Calculated properties

r2SCAN run on LiYPd2P2 (P-3m1) finished: lightness in the CIE L*a*b* color space = 60, a* = 10, b* (CIELAB color) = 1, CIELAB chroma C* = 10
r2SCAN run on NbNiSn (F-43m, no. 216) finished: lightness in the CIE L*a*b* color space = 82, a* = -7, b* (CIELAB color) = 2, CIELAB chroma C* = 8
r2SCAN run on YScNi2Al (Imm2, no. 44) finished: lightness in the CIE L*a*b* color space = 77, a* = -1, b* (CIELAB color) = 1, CIELAB chroma C* = 2
r2SCAN run on CaLa3Sn12 (P4/mmm, no. 123) finished: lightness in the CIE L*a*b* color space = 89, a* = 0.00, b* (CIELAB color) = 4, CIELAB chroma C* = 4